Computed values

Formula  Case  Theory  Remark  Principal ¹¹⁹Sn hyperfine value (smallest in size) [MHz]  Principal ¹¹⁹Sn hyperfine value (middle in size) [MHz]  Principal ¹¹⁹Sn hyperfine value (largest in size) [MHz]
rutile tin dioxide  Ru incorporated on the Sn sublattice (Ru$_{Sn}$), charge +1, spin 3/2, about D2h symmetry, nucleus: Sn with 6 O at 2.04 to 2.12 Å, 3.2 Å from the atom with the most spin, mean of 2 alike  DFT-HSE06  the isotropic part lacks core polarization  -124  -125  -143